Crystal; Symmetry; System; Theory; Hole conductivity effective mass (directional harmonic mean) [m₀]
In4TeSeS2; -; freestanding sheet, uniaxial strain of +1% in the sheet plane, transverse to the shortest primitive vector; GLLB-SC; 0.295
ZrPtS4; P2/m; -; LDA (VWN); 0.505